Simulation summary

| compound | system | functional | remark | result |
|---|---|---|---|---|
| free-standing TiO₂ in the rutile structure (P42/mnm, (110) slab, thickness = 6 cation layers) | 2×1 cell with bare faces: 1 Si substituted for Ti, 38 Å² cell, dopant layer = 2nd cation layer from the surface | r²SCAN+rVV10 | not checked against measurements | average change in bond vectors upon doping, cation layer 1 counted from the surface near the dopants 0.04 Å; average change in bond vectors upon doping, cation layer 2 counted from the surface near the dopants 0.11 Å; average change in bond vectors upon doping, cation layer 3 counted from the surface near the dopants 0.05 Å; average change in bond vectors upon doping, cation layer 4 counted from the surface near the dopants 0.01 Å; average change in bond vectors upon doping, cation layer 5 counted from the surface near the dopants 0.01 Å; average change in bond vectors upon doping, cation layer 6 counted from the surface near the dopants 0.00 Å |
| clean surface of Al₂O₃ in the amorphous phase | surface O atom (bonded to 2 Al, and to In of the adsorbate; 0.2 Å below the adsorbate-free surface's top heavy atom) beside reacted InMe3 (split into C2H6In (on O) and CH3 (on Al)), coverage = 0.90/nm2 | HSE06 ΔSCF on r²SCAN+rVV10 geometries | its lab check passed, but had no case like this; one small patch, and a learned potential made the glass; other products may be lower | binding energy Eb of the oxygen 1s level with respect to the vacuum level of the surface without adsorbates (calibrated to one measured line) 536.43 eV; O 1s CLS relative to the substrate component -0.40 eV |